Computed values

DFT-r2SCAN predicts that an O atom (bonded to 2 Ga; to 1 In and 2 Ga without the defect; 1.55 Å from the defect) at interstitial H (charge -1; as a hydroxyl; nearest metals Ga at 2.3 Å, Zn at 2.5 Å, Ga at 2.7 Å, Ga at 2.8 Å and Zn at 3.0 Å) in low-density a-InGaZnO₄ (ρ = 4.75 g/cm³) (remark: such values missed their lab check; a learned potential made the glass; it may ionize in a larger cell; metals trap two of the electrons, and in HSE06 such forms are almost never as stable as charge +1; includes a lasting rearrangement of the glass) has a quadrupole coupling C_Q of ¹⁷O of -5.09 MHz and a field-gradient asymmetry η of 0.77.